Relaxed structures from a DFT study of the reaction OH* + H2O2 → OOH* + H2O (surface group's replacement) on hydroxylated rutile SnO2(110), with 4.7 terminal OH and 4.7 bridging OH per nm²

They can include metastable forms and reference structures, such as a clean host or a free molecule. Learned potentials proposed many of the starting structures, and made any amorphous part.

A slab (H26O110Sn48), relaxed in r2SCAN+rVV10 with the first 90 atoms held:
184
Lattice="11.7086 0 0 4.0184 10.9974 0 0 0 30" pbc="T T F"
H 0.828 0.143 6.003
H 3.453 1.976 6.006
H 6.062 3.806 6
H 8.692 5.643 6.003
H 11.317 7.475 6.007
H 13.927 9.304 6.001
O 2.922 1.295 6.444
O 5.537 3.125 6.444
O 8.164 4.962 6.444
O 10.786 6.794 6.445
O 13.402 8.622 6.445
O 4.319 10.459 6.444
H 6.565 1.755 6.693
H 9.187 3.588 6.692
H 11.807 5.422 6.694
H 2.718 7.256 6.695
H 5.341 9.089 6.694
H 7.963 10.921 6.693
O 7.095 1.01 7.107
O 9.716 2.843 7.107
O 12.337 4.676 7.109
O 3.249 6.51 7.108
O 5.871 8.343 7.108
O 8.492 10.176 7.108
O 9.669 0.12 8.24
O 12.29 1.953 8.241
O 3.202 3.786 8.242
O 5.824 5.619 8.24
O 8.445 7.452 8.241
O 11.066 9.284 8.242
Sn 2.659 1.777 8.392
Sn 5.279 3.61 8.392
Sn 7.901 5.443 8.391
Sn 10.522 7.275 8.392
Sn 13.143 9.109 8.392
Sn 4.056 10.942 8.392
Sn 8.5 1.793 8.464
Sn 11.122 3.626 8.466
Sn 2.034 5.459 8.466
Sn 4.655 7.292 8.465
Sn 7.277 9.125 8.466
Sn 9.898 10.958 8.466
O 4.719 1.633 8.638
O 7.339 3.466 8.635
O 9.961 5.299 8.638
O 12.582 7.132 8.639
O 3.494 8.965 8.635
O 6.116 10.798 8.637
O 7.262 0.776 9.745
O 9.883 2.609 9.745
O 12.504 4.442 9.746
O 3.417 6.274 9.745
O 6.038 8.107 9.745
O 8.659 9.94 9.746
O 11.658 0.071 10.449
O 2.571 1.904 10.45
O 5.192 3.738 10.449
O 7.813 5.571 10.449
O 10.434 7.403 10.45
O 13.055 9.236 10.45
Sn 1.314 0.911 11.747
O 5.114 1.058 11.712
Sn 3.936 2.744 11.747
O 7.735 2.891 11.712
Sn 6.556 4.577 11.747
O 10.356 4.724 11.713
Sn 9.178 6.41 11.747
O 12.977 6.557 11.713
Sn 11.799 8.243 11.747
O 3.89 8.39 11.713
Sn 14.42 10.076 11.748
O 6.511 10.223 11.714
Sn 7.173 0.905 11.802
Sn 9.794 2.737 11.802
Sn 12.415 4.57 11.802
Sn 3.328 6.403 11.802
Sn 5.949 8.236 11.802
Sn 8.57 10.069 11.803
O 9.226 0.759 11.857
O 11.847 2.592 11.857
O 2.76 4.425 11.857
O 5.381 6.258 11.858
O 8.002 8.091 11.858
O 10.623 9.924 11.857
O 2.657 1.782 13.054
O 5.278 3.615 13.054
O 7.899 5.448 13.054
O 10.52 7.281 13.055
O 13.141 9.114 13.055
O 4.054 10.947 13.054
O 7.12 0.974 13.848
O 9.744 2.811 13.847
O 12.362 4.642 13.848
O 3.278 6.476 13.847
O 5.9 8.309 13.849
O 8.521 10.141 13.852
O 9.644 0.165 15.046
O 12.263 1.998 15.043
O 3.174 3.829 15.044
O 5.796 5.666 15.043
O 8.417 7.495 15.044
O 11.037 9.33 15.045
Sn 11.696 0.021 15.101
Sn 2.606 1.852 15.103
Sn 5.228 3.686 15.1
Sn 7.849 5.518 15.098
Sn 10.47 7.352 15.097
Sn 13.091 9.185 15.098
Sn 5.842 0.013 15.166
O 4.665 1.699 15.188
Sn 8.466 1.846 15.15
O 7.287 3.533 15.189
Sn 11.087 3.679 15.157
O 9.908 5.365 15.192
Sn 13.707 5.511 15.15
O 12.529 7.198 15.189
Sn 4.621 7.347 15.155
O 3.443 9.031 15.188
Sn 7.243 9.178 15.155
O 6.064 10.863 15.195
O 7.216 0.853 16.449
O 3.364 6.347 16.446
O 9.833 2.68 16.45
O 12.454 4.518 16.454
O 5.989 8.189 16.457
O 8.598 10.008 16.465
O 11.618 0.145 17.16
O 2.515 1.973 17.162
O 5.138 3.819 17.153
O 7.757 5.652 17.156
O 10.38 7.483 17.152
O 13.004 9.307 17.151
O 5.061 1.126 18.216
O 3.831 8.453 18.24
O 7.687 2.963 18.257
O 10.305 4.785 18.252
O 12.927 6.621 18.27
O 6.46 10.276 18.335
Sn 3.907 2.792 18.434
Sn 6.522 4.627 18.438
Sn 9.149 6.458 18.419
Sn 11.766 8.294 18.436
Sn 14.381 10.129 18.426
Sn 1.282 0.962 18.452
Sn 7.117 0.983 18.505
Sn 9.743 2.81 18.507
Sn 12.365 4.641 18.514
Sn 3.275 6.473 18.497
Sn 5.888 8.305 18.514
Sn 8.529 10.145 18.531
O 5.352 6.297 18.645
O 10.608 9.966 18.633
O 9.196 0.806 18.656
O 11.82 2.633 18.666
O 2.734 4.467 18.662
O 7.965 8.128 18.718
O 2.695 1.744 19.8
O 5.313 3.575 19.789
O 7.941 5.42 19.8
O 10.541 7.242 19.789
O 13.169 9.083 19.79
O 4.062 10.917 19.797
H 3.229 1.016 20.236
H 5.849 2.823 20.198
H 8.472 4.665 20.207
H 11.072 6.499 20.21
H 13.697 8.346 20.212
H 4.563 10.169 20.229
O 6.828 1.464 20.443
O 3.061 6.986 20.447
O 9.482 3.313 20.45
O 12.094 5.131 20.454
O 5.465 8.667 20.478
O 8.401 10.713 20.451
H 6.221 0.81 20.829
H 4.791 8.021 20.76
H 8.973 2.636 20.917
H 11.565 4.454 20.901
H 2.602 6.298 20.948
H 8.239 9.97 21.075
H 8.044 7.116 21.311
H 6.669 8.742 21.667
O 7.54 8.765 22.135
O 7.838 7.351 22.229

A slab (H26O110Sn48), relaxed in r2SCAN+rVV10 with the first 90 atoms held:
184
Lattice="11.7086 0 0 4.0184 10.9974 0 0 0 30" pbc="T T F"
H 0.828 0.143 6.003
H 3.453 1.976 6.006
H 6.062 3.806 6
H 8.692 5.643 6.003
H 11.317 7.475 6.007
H 13.927 9.304 6.001
O 2.922 1.295 6.444
O 5.537 3.125 6.444
O 8.164 4.962 6.444
O 10.786 6.794 6.445
O 13.402 8.622 6.445
O 4.319 10.459 6.444
H 6.565 1.755 6.693
H 9.187 3.588 6.692
H 11.807 5.422 6.694
H 2.718 7.256 6.695
H 5.341 9.089 6.694
H 7.963 10.921 6.693
O 7.095 1.01 7.107
O 9.716 2.843 7.107
O 12.337 4.676 7.109
O 3.249 6.51 7.108
O 5.871 8.343 7.108
O 8.492 10.176 7.108
O 9.669 0.12 8.24
O 12.29 1.953 8.241
O 3.202 3.786 8.242
O 5.824 5.619 8.24
O 8.445 7.452 8.241
O 11.066 9.284 8.242
Sn 2.659 1.777 8.392
Sn 5.279 3.61 8.392
Sn 7.901 5.443 8.391
Sn 10.522 7.275 8.392
Sn 13.143 9.109 8.392
Sn 4.056 10.942 8.392
Sn 8.5 1.793 8.464
Sn 11.122 3.626 8.466
Sn 2.034 5.459 8.466
Sn 4.655 7.292 8.465
Sn 7.277 9.125 8.466
Sn 9.898 10.958 8.466
O 4.719 1.633 8.638
O 7.339 3.466 8.635
O 9.961 5.299 8.638
O 12.582 7.132 8.639
O 3.494 8.965 8.635
O 6.116 10.798 8.637
O 7.262 0.776 9.745
O 9.883 2.609 9.745
O 12.504 4.442 9.746
O 3.417 6.274 9.745
O 6.038 8.107 9.745
O 8.659 9.94 9.746
O 11.658 0.071 10.449
O 2.571 1.904 10.45
O 5.192 3.738 10.449
O 7.813 5.571 10.449
O 10.434 7.403 10.45
O 13.055 9.236 10.45
Sn 1.314 0.911 11.747
O 5.114 1.058 11.712
Sn 3.936 2.744 11.747
O 7.735 2.891 11.712
Sn 6.556 4.577 11.747
O 10.356 4.724 11.713
Sn 9.178 6.41 11.747
O 12.977 6.557 11.713
Sn 11.799 8.243 11.747
O 3.89 8.39 11.713
Sn 14.42 10.076 11.748
O 6.511 10.223 11.714
Sn 7.173 0.905 11.802
Sn 9.794 2.737 11.802
Sn 12.415 4.57 11.802
Sn 3.328 6.403 11.802
Sn 5.949 8.236 11.802
Sn 8.57 10.069 11.803
O 9.226 0.759 11.857
O 11.847 2.592 11.857
O 2.76 4.425 11.857
O 5.381 6.258 11.858
O 8.002 8.091 11.858
O 10.623 9.924 11.857
O 2.657 1.782 13.054
O 5.278 3.615 13.054
O 7.899 5.448 13.054
O 10.52 7.281 13.055
O 13.141 9.114 13.055
O 4.054 10.947 13.054
O 7.121 0.973 13.848
O 9.745 2.809 13.847
O 12.364 4.641 13.847
O 3.277 6.475 13.846
O 5.9 8.31 13.848
O 8.521 10.141 13.85
O 9.645 0.165 15.047
O 12.263 1.997 15.043
O 3.174 3.83 15.044
O 5.798 5.666 15.044
O 8.417 7.497 15.041
O 11.036 9.328 15.049
Sn 11.696 0.02 15.101
Sn 2.607 1.851 15.101
Sn 5.228 3.686 15.098
Sn 7.851 5.519 15.102
Sn 10.469 7.35 15.103
Sn 13.09 9.185 15.097
Sn 5.841 0.013 15.164
O 4.666 1.699 15.185
Sn 8.466 1.846 15.151
O 7.288 3.533 15.19
Sn 11.087 3.678 15.155
O 9.909 5.363 15.187
Sn 13.706 5.511 15.151
O 12.528 7.197 15.191
Sn 4.622 7.347 15.151
O 3.442 9.031 15.189
Sn 7.245 9.178 15.154
O 6.064 10.862 15.194
O 7.219 0.847 16.447
O 3.364 6.35 16.443
O 9.835 2.682 16.45
O 12.452 4.519 16.454
O 5.985 8.191 16.453
O 8.596 10.014 16.464
O 5.138 3.816 17.149
O 11.62 0.143 17.162
O 2.516 1.97 17.158
O 7.766 5.655 17.16
O 10.375 7.471 17.16
O 13.007 9.305 17.151
O 5.066 1.125 18.213
O 7.689 2.952 18.249
O 10.305 4.786 18.274
O 12.933 6.619 18.272
O 3.838 8.452 18.255
O 6.457 10.274 18.342
Sn 3.907 2.79 18.431
Sn 6.526 4.621 18.426
Sn 11.765 8.29 18.429
Sn 14.384 10.126 18.426
Sn 1.285 0.962 18.451
Sn 7.12 0.978 18.502
Sn 9.744 2.809 18.507
Sn 12.365 4.641 18.512
Sn 3.28 6.469 18.494
Sn 9.141 6.462 18.46
Sn 5.898 8.296 18.508
Sn 8.528 10.148 18.532
O 5.354 6.292 18.637
O 10.605 9.963 18.64
O 9.199 0.801 18.656
O 11.822 2.632 18.666
O 2.736 4.466 18.657
O 7.968 8.14 18.689
O 2.698 1.744 19.797
O 5.314 3.572 19.785
O 7.925 5.389 19.793
O 10.567 7.24 19.79
O 13.171 9.08 19.788
O 4.065 10.916 19.803
H 3.25 1.008 20.214
H 5.85 2.82 20.189
H 8.455 4.639 20.2
H 11.094 6.498 20.211
H 13.698 8.342 20.207
H 4.567 10.174 20.233
O 6.833 1.456 20.443
O 8.381 10.76 20.446
O 9.476 3.279 20.459
O 12.116 5.117 20.463
O 3.066 6.967 20.451
O 5.496 8.633 20.485
H 6.216 0.805 20.82
H 4.81 7.995 20.754
H 8.953 2.593 20.897
H 11.59 4.435 20.902
H 2.584 6.279 20.929
H 8.131 10.076 21.106
H 6.684 8.702 21.605
O 8.319 7.752 21.88
O 7.462 8.878 22.206
H 8.191 7.201 22.664

A slab (H26O110Sn48), relaxed in r2SCAN+rVV10 with the first 90 atoms held:
184
Lattice="11.7086 0 0 4.0184 10.9974 0 0 0 30" pbc="T T F"
H 0.828 0.143 6.003
H 3.453 1.976 6.006
H 6.062 3.806 6
H 8.692 5.643 6.003
H 11.317 7.475 6.007
H 13.927 9.304 6.001
O 2.922 1.295 6.444
O 5.537 3.125 6.444
O 8.164 4.962 6.444
O 10.786 6.794 6.445
O 13.402 8.622 6.445
O 4.319 10.459 6.444
H 6.565 1.755 6.693
H 9.187 3.588 6.692
H 11.807 5.422 6.694
H 2.718 7.256 6.695
H 5.341 9.089 6.694
H 7.963 10.921 6.693
O 7.095 1.01 7.107
O 9.716 2.843 7.107
O 12.337 4.676 7.109
O 3.249 6.51 7.108
O 5.871 8.343 7.108
O 8.492 10.176 7.108
O 9.669 0.12 8.24
O 12.29 1.953 8.241
O 3.202 3.786 8.242
O 5.824 5.618 8.24
O 8.445 7.452 8.241
O 11.066 9.284 8.242
Sn 2.659 1.777 8.392
Sn 5.279 3.61 8.392
Sn 7.901 5.443 8.391
Sn 10.522 7.275 8.392
Sn 13.143 9.109 8.392
Sn 4.056 10.942 8.392
Sn 8.5 1.793 8.464
Sn 11.122 3.626 8.466
Sn 2.034 5.459 8.466
Sn 4.655 7.292 8.465
Sn 7.277 9.125 8.466
Sn 9.898 10.958 8.466
O 4.719 1.633 8.638
O 7.339 3.466 8.635
O 9.961 5.299 8.638
O 12.582 7.132 8.638
O 3.494 8.965 8.635
O 6.116 10.798 8.637
O 7.262 0.776 9.745
O 9.883 2.609 9.745
O 12.504 4.442 9.746
O 3.417 6.274 9.746
O 6.038 8.107 9.745
O 8.659 9.94 9.746
O 11.658 0.071 10.449
O 2.571 1.904 10.45
O 5.192 3.738 10.449
O 7.813 5.57 10.449
O 10.434 7.403 10.45
O 13.056 9.236 10.45
Sn 1.314 0.911 11.747
O 5.114 1.058 11.712
Sn 3.936 2.744 11.747
O 7.735 2.891 11.712
Sn 6.556 4.577 11.747
O 10.356 4.724 11.713
Sn 9.178 6.41 11.747
O 12.977 6.557 11.713
Sn 11.799 8.243 11.747
O 3.89 8.39 11.713
Sn 14.42 10.076 11.748
O 6.511 10.223 11.714
Sn 7.173 0.904 11.802
Sn 9.794 2.737 11.802
Sn 12.415 4.57 11.802
Sn 3.328 6.403 11.802
Sn 5.949 8.236 11.802
Sn 8.57 10.069 11.802
O 9.226 0.759 11.857
O 11.847 2.592 11.857
O 2.76 4.425 11.858
O 5.381 6.258 11.858
O 8.002 8.091 11.858
O 10.623 9.924 11.857
O 2.657 1.782 13.054
O 5.278 3.615 13.054
O 7.899 5.448 13.054
O 10.52 7.28 13.054
O 13.141 9.114 13.054
O 4.054 10.947 13.054
O 7.123 0.973 13.848
O 9.745 2.809 13.847
O 12.363 4.641 13.847
O 3.278 6.476 13.847
O 5.899 8.308 13.849
O 8.522 10.14 13.849
O 9.645 0.164 15.046
O 12.263 1.997 15.043
O 3.174 3.83 15.043
O 5.796 5.665 15.041
O 8.419 7.496 15.043
O 11.037 9.327 15.049
Sn 11.697 0.02 15.102
Sn 2.607 1.852 15.101
Sn 5.228 3.686 15.097
Sn 7.849 5.518 15.098
Sn 10.471 7.35 15.101
Sn 13.092 9.185 15.098
Sn 5.843 0.013 15.162
O 4.666 1.698 15.183
Sn 8.467 1.846 15.152
O 7.288 3.532 15.189
Sn 11.088 3.678 15.156
O 9.909 5.364 15.189
Sn 13.707 5.511 15.15
O 12.529 7.197 15.19
Sn 4.622 7.346 15.156
O 3.444 9.031 15.19
Sn 7.244 9.177 15.153
O 6.064 10.862 15.194
O 7.22 0.844 16.447
O 3.36 6.353 16.447
O 9.835 2.68 16.451
O 12.453 4.519 16.453
O 5.989 8.189 16.457
O 8.599 10.011 16.459
O 5.136 3.817 17.147
O 11.618 0.143 17.164
O 2.516 1.972 17.158
O 7.758 5.654 17.152
O 10.381 7.471 17.162
O 13.009 9.305 17.153
O 5.066 1.129 18.203
O 7.689 2.953 18.249
O 10.305 4.787 18.26
O 12.926 6.621 18.276
O 3.84 8.454 18.262
O 6.458 10.274 18.332
Sn 3.906 2.792 18.43
Sn 6.523 4.619 18.427
Sn 9.139 6.455 18.437
Sn 11.766 8.293 18.431
Sn 14.386 10.125 18.431
Sn 1.285 0.962 18.45
Sn 7.121 0.979 18.503
Sn 9.744 2.809 18.51
Sn 12.364 4.641 18.512
Sn 3.278 6.472 18.5
Sn 5.901 8.294 18.516
Sn 8.525 10.156 18.521
O 5.351 6.29 18.631
O 10.604 9.962 18.642
O 9.2 0.8 18.659
O 11.823 2.633 18.664
O 2.732 4.468 18.661
O 7.981 8.14 18.701
O 2.697 1.746 19.794
O 5.311 3.571 19.783
O 7.922 5.403 19.779
O 10.546 7.244 19.812
O 13.168 9.078 19.792
O 4.072 10.913 19.805
H 3.245 1.015 20.218
H 5.847 2.82 20.192
H 8.446 4.671 20.218
H 11.087 6.486 20.208
H 13.697 8.339 20.211
H 4.578 10.18 20.243
O 6.824 1.457 20.44
O 8.394 10.754 20.437
O 9.494 3.296 20.455
O 12.084 5.138 20.453
O 3.061 6.978 20.452
O 5.549 8.626 20.491
H 6.202 0.811 20.815
H 4.866 7.995 20.78
H 8.994 2.613 20.922
H 11.55 4.462 20.896
H 2.594 6.29 20.945
H 8.163 10.05 21.09
H 9.186 7.883 21.358
H 6.897 8.532 21.589
O 8.526 7.606 22.014
O 7.688 8.783 22.126

A slab (H24O109Sn48), relaxed in r2SCAN+rVV10 with the first 90 atoms held:
181
Lattice="11.7086 0 0 4.0184 10.9974 0 0 0 30" pbc="T T F"
H 0.828 0.143 6.003
H 3.453 1.976 6.006
H 6.062 3.806 6
H 8.692 5.643 6.003
H 11.317 7.475 6.007
H 13.927 9.304 6.001
O 2.922 1.295 6.444
O 5.537 3.125 6.444
O 8.164 4.962 6.444
O 10.786 6.794 6.445
O 13.402 8.622 6.445
O 4.319 10.459 6.444
H 6.565 1.755 6.693
H 9.187 3.588 6.692
H 11.807 5.422 6.694
H 2.718 7.256 6.695
H 5.341 9.089 6.694
H 7.963 10.921 6.693
O 7.095 1.01 7.107
O 9.716 2.843 7.107
O 12.337 4.676 7.109
O 3.249 6.51 7.108
O 5.871 8.343 7.108
O 8.492 10.176 7.108
O 9.669 0.12 8.24
O 12.29 1.953 8.241
O 3.202 3.786 8.242
O 5.824 5.619 8.24
O 8.445 7.452 8.241
O 11.066 9.284 8.242
Sn 2.659 1.777 8.392
Sn 5.279 3.61 8.392
Sn 7.901 5.443 8.391
Sn 10.522 7.275 8.392
Sn 13.143 9.109 8.392
Sn 4.056 10.942 8.392
Sn 8.5 1.793 8.464
Sn 11.122 3.626 8.466
Sn 2.034 5.459 8.466
Sn 4.655 7.292 8.465
Sn 7.277 9.125 8.466
Sn 9.898 10.958 8.466
O 4.719 1.633 8.638
O 7.339 3.466 8.635
O 9.961 5.299 8.638
O 12.582 7.132 8.639
O 3.494 8.965 8.635
O 6.116 10.798 8.637
O 7.262 0.776 9.745
O 9.883 2.609 9.745
O 12.504 4.442 9.746
O 3.417 6.274 9.745
O 6.038 8.107 9.745
O 8.659 9.94 9.746
O 11.658 0.071 10.449
O 2.571 1.904 10.45
O 5.192 3.738 10.449
O 7.813 5.571 10.449
O 10.434 7.403 10.45
O 13.055 9.236 10.45
Sn 1.314 0.911 11.747
O 5.114 1.058 11.712
Sn 3.936 2.744 11.747
O 7.735 2.891 11.712
Sn 6.556 4.577 11.747
O 10.356 4.724 11.713
Sn 9.178 6.41 11.747
O 12.977 6.557 11.713
Sn 11.799 8.243 11.747
O 3.89 8.39 11.713
Sn 14.42 10.076 11.748
O 6.511 10.223 11.714
Sn 7.173 0.905 11.802
Sn 9.794 2.737 11.802
Sn 12.415 4.57 11.802
Sn 3.328 6.403 11.802
Sn 5.949 8.236 11.802
Sn 8.57 10.069 11.803
O 9.226 0.759 11.857
O 11.847 2.592 11.857
O 2.76 4.425 11.857
O 5.381 6.258 11.858
O 8.002 8.091 11.858
O 10.623 9.924 11.857
O 2.657 1.782 13.054
O 5.278 3.615 13.054
O 7.899 5.448 13.054
O 10.52 7.281 13.055
O 13.141 9.114 13.055
O 4.054 10.947 13.054
O 7.124 0.974 13.847
O 9.746 2.807 13.847
O 12.367 4.641 13.848
O 3.279 6.473 13.848
O 5.901 8.306 13.848
O 8.522 10.136 13.848
O 12.263 1.998 15.048
O 5.795 5.661 15.048
O 8.417 7.496 15.048
Sn 11.696 0.019 15.102
O 9.643 0.162 15.05
Sn 2.607 1.853 15.102
Sn 5.229 3.682 15.1
O 3.175 3.833 15.05
Sn 7.85 5.517 15.1
Sn 10.471 7.35 15.099
Sn 13.094 9.182 15.099
O 11.041 9.329 15.052
Sn 5.844 0.012 15.154
O 4.665 1.697 15.183
Sn 8.466 1.845 15.154
O 7.288 3.53 15.186
Sn 11.088 3.679 15.156
O 9.909 5.363 15.186
Sn 13.708 5.514 15.155
O 12.53 7.197 15.184
Sn 4.622 7.343 15.152
O 3.445 9.029 15.194
Sn 7.242 9.177 15.156
O 6.064 10.863 15.187
O 7.207 0.851 16.448
O 9.832 2.683 16.45
O 12.453 4.524 16.454
O 3.354 6.374 16.457
O 5.978 8.187 16.454
O 8.602 10.02 16.452
O 11.615 0.133 17.159
O 2.519 1.972 17.16
O 5.142 3.796 17.153
O 7.766 5.637 17.154
O 10.397 7.462 17.154
O 13.024 9.288 17.159
O 5.061 1.116 18.261
O 7.687 2.95 18.262
O 10.31 4.779 18.264
O 12.939 6.621 18.289
O 6.45 10.277 18.282
Sn 1.282 0.954 18.447
Sn 3.902 2.788 18.437
Sn 6.525 4.616 18.432
Sn 9.152 6.449 18.434
Sn 11.764 8.29 18.435
O 3.865 8.461 18.378
Sn 14.382 10.133 18.436
Sn 7.118 0.976 18.506
Sn 9.747 2.803 18.509
Sn 12.369 4.639 18.513
Sn 3.285 6.468 18.515
Sn 5.922 8.285 18.511
Sn 8.519 10.139 18.512
O 9.187 0.799 18.64
O 11.826 2.633 18.649
O 5.346 6.277 18.613
O 8.001 8.128 18.63
O 10.599 9.963 18.649
O 2.737 4.465 18.665
O 2.691 1.735 19.799
O 5.308 3.569 19.792
O 7.929 5.405 19.786
O 10.556 7.235 19.793
O 13.156 9.088 19.8
O 4.016 10.982 19.791
H 3.224 0.989 20.21
H 5.837 2.824 20.208
H 8.456 4.663 20.208
H 11.086 6.491 20.209
H 13.667 8.345 20.22
H 4.375 10.261 20.395
O 6.86 1.453 20.455
O 9.492 3.284 20.456
O 12.106 5.114 20.462
O 3.031 6.938 20.483
O 6.057 8.466 20.546
O 8.264 10.612 20.459
H 6.331 0.772 20.896
H 8.966 2.604 20.901
H 11.57 4.435 20.896
H 7.724 9.923 20.878
H 2.545 6.246 20.952
H 4.246 8.106 21.105
O 4.821 8.906 21.173

A slab (H24O109Sn48), relaxed in r2SCAN+rVV10 with the first 90 atoms held:
181
Lattice="11.7086 0 0 4.0184 10.9974 0 0 0 30" pbc="T T F"
H 0.828 0.143 6.003
H 3.453 1.976 6.006
H 6.062 3.806 6
H 8.692 5.643 6.003
H 11.317 7.475 6.007
H 13.927 9.304 6.001
O 2.922 1.295 6.444
O 5.537 3.125 6.444
O 8.164 4.962 6.444
O 10.786 6.794 6.445
O 13.402 8.622 6.445
O 4.319 10.459 6.444
H 6.565 1.755 6.693
H 9.187 3.588 6.692
H 11.807 5.422 6.694
H 2.718 7.256 6.695
H 5.341 9.089 6.694
H 7.963 10.921 6.693
O 7.095 1.01 7.107
O 9.716 2.843 7.107
O 12.337 4.676 7.109
O 3.249 6.51 7.108
O 5.871 8.343 7.108
O 8.492 10.176 7.108
O 9.669 0.12 8.24
O 12.29 1.953 8.241
O 3.202 3.786 8.242
O 5.824 5.619 8.24
O 8.445 7.452 8.241
O 11.066 9.284 8.242
Sn 2.659 1.777 8.392
Sn 5.279 3.61 8.392
Sn 7.901 5.443 8.391
Sn 10.522 7.275 8.392
Sn 13.143 9.109 8.392
Sn 4.056 10.942 8.392
Sn 8.5 1.793 8.464
Sn 11.122 3.626 8.466
Sn 2.034 5.459 8.466
Sn 4.655 7.292 8.465
Sn 7.277 9.125 8.466
Sn 9.898 10.958 8.466
O 4.719 1.633 8.638
O 7.339 3.466 8.635
O 9.961 5.299 8.638
O 12.582 7.132 8.639
O 3.494 8.965 8.635
O 6.116 10.798 8.637
O 7.262 0.776 9.745
O 9.883 2.609 9.745
O 12.504 4.442 9.746
O 3.417 6.274 9.745
O 6.038 8.107 9.745
O 8.659 9.94 9.746
O 11.658 0.071 10.449
O 2.571 1.904 10.45
O 5.192 3.738 10.449
O 7.813 5.571 10.449
O 10.434 7.403 10.45
O 13.055 9.236 10.45
Sn 1.314 0.911 11.747
O 5.114 1.058 11.712
Sn 3.936 2.744 11.747
O 7.735 2.891 11.712
Sn 6.556 4.577 11.747
O 10.356 4.724 11.713
Sn 9.178 6.41 11.747
O 12.977 6.557 11.713
Sn 11.799 8.243 11.747
O 3.89 8.39 11.713
Sn 14.42 10.076 11.748
O 6.511 10.223 11.714
Sn 7.173 0.905 11.802
Sn 9.794 2.737 11.802
Sn 12.415 4.57 11.802
Sn 3.328 6.403 11.802
Sn 5.949 8.236 11.802
Sn 8.57 10.069 11.803
O 9.226 0.759 11.857
O 11.847 2.592 11.857
O 2.76 4.425 11.857
O 5.381 6.258 11.858
O 8.002 8.091 11.858
O 10.623 9.924 11.857
O 2.657 1.782 13.054
O 5.278 3.615 13.054
O 7.899 5.448 13.054
O 10.52 7.281 13.055
O 13.141 9.114 13.055
O 4.054 10.947 13.054
O 7.123 0.975 13.848
O 9.744 2.808 13.848
O 12.364 4.641 13.848
O 3.277 6.474 13.846
O 5.899 8.309 13.847
O 8.521 10.141 13.848
O 9.642 0.164 15.046
O 12.262 1.997 15.046
O 3.176 3.832 15.045
O 5.796 5.664 15.042
O 8.417 7.496 15.045
O 11.039 9.329 15.048
Sn 11.695 0.019 15.101
Sn 2.607 1.853 15.101
Sn 5.229 3.686 15.101
Sn 7.849 5.518 15.101
Sn 4.621 7.344 15.149
Sn 10.471 7.351 15.1
Sn 13.092 9.184 15.1
Sn 5.844 0.013 15.157
O 4.666 1.699 15.189
Sn 8.466 1.846 15.155
O 7.287 3.531 15.189
Sn 11.086 3.678 15.156
O 9.908 5.364 15.189
Sn 13.707 5.512 15.153
O 12.53 7.197 15.187
O 3.443 9.03 15.191
Sn 7.243 9.178 15.154
O 6.063 10.863 15.19
O 3.363 6.356 16.45
O 5.982 8.184 16.45
O 7.211 0.85 16.452
O 9.832 2.683 16.453
O 12.453 4.518 16.451
O 8.603 10.018 16.454
O 11.61 0.14 17.16
O 2.52 1.978 17.156
O 5.142 3.814 17.157
O 7.76 5.644 17.157
O 10.388 7.471 17.154
O 13.01 9.304 17.158
O 5.063 1.12 18.258
O 7.685 2.952 18.265
O 10.309 4.783 18.264
O 12.929 6.62 18.268
O 3.842 8.449 18.303
O 6.454 10.283 18.275
Sn 1.282 0.961 18.44
Sn 3.904 2.792 18.435
Sn 6.526 4.624 18.444
Sn 9.149 6.454 18.437
Sn 11.763 8.292 18.434
Sn 14.386 10.125 18.439
Sn 7.121 0.976 18.51
Sn 9.744 2.807 18.511
Sn 12.366 4.64 18.509
Sn 3.276 6.471 18.503
Sn 5.911 8.292 18.502
Sn 8.519 10.142 18.514
O 7.987 8.129 18.648
O 9.198 0.799 18.657
O 11.823 2.634 18.657
O 2.735 4.467 18.657
O 5.35 6.298 18.655
O 10.597 9.965 18.655
O 2.689 1.744 19.794
O 5.307 3.574 19.794
O 7.935 5.405 19.79
O 10.555 7.24 19.792
O 13.161 9.083 19.797
O 4.065 10.929 19.801
H 3.224 0.999 20.207
H 5.837 2.828 20.211
H 8.463 4.662 20.212
H 11.085 6.498 20.209
H 13.68 8.343 20.22
H 4.578 10.203 20.256
O 6.859 1.459 20.456
O 9.492 3.291 20.458
O 12.119 5.127 20.457
O 2.998 6.931 20.467
O 5.703 8.885 20.456
O 8.266 10.633 20.457
H 6.33 0.779 20.9
H 8.97 2.611 20.907
H 11.598 4.447 20.908
H 2.461 6.249 20.899
H 7.714 9.964 20.891
H 4.581 7.506 21.187
O 5.5 7.791 21.389
